Calculated properties

## cubic yttrium oxide [Ia$\bar{3}$, no. 206], nickel substitutional on yttrium, on the Y site with 6 O neighbours at a mean 2.28 Å, net spin 0 μB at charge +1 and 1 μB at charge 0
HISS results
remark: a lower electronic state was found; such values missed their lab check
vertical emission energy for radiative electron capture at charge state +1: 3.64 eV

## B4 zinc oxide, defect pair of hydrogen at an interstitial site and a zinc vacancy defect, net spin 2 μB at charge +1 and 1 μB at charge 0
HISS results
remark: such values missed their lab check
vertical emission energy for radiative electron capture at charge state +1: 1.58 eV
vertical valence-band-to-defect transition energy, initial charge +1: 1.88 eV